DFT results

Crystal & Space group & System & Functional & Remark & Result & observed \\
\hline
CdSe & R3m, #160 & - & r²SCAN & - & hole mass (harmonic mean over directions) 0.242 m_e & CdSe (P63mc): hole mass = 0.6 m_e \\
H$_3$PO$_4$ & Cm, #8 & 2 GPa & HSE06+D3 & doubtful & hole mass (harmonic mean over directions) 3.035 m_e & - \\
LaCu$_3$O$_4$ & Pm-3n, #223 & - & PBEsol & - & volume 11.6 Å³ per atom & - \\
BaGe$_3$O$_4$ & P-62c, #190 & (10-10) in-plane biaxial strain of +1.6% & evGW@r²SCAN & - & calculated smallest direct gap 3.820 eV & - \\